monoclinic diarsenic trioxide (As$_2$O$_3$) [P2$_1$], scheme: MBD-FI, parts: layers / HSE06+TS (on r2SCAN+D4's structures) / exfoliation energy in HSE06+TS: 14.07 meV/Å²
beta-GaS [P63/mmc], scheme: MBD-FI, parts: layers / HSE06+TS (on r2SCAN+rVV10's structures) / exfoliation energy in HSE06+TS: 22.0 meV/Å²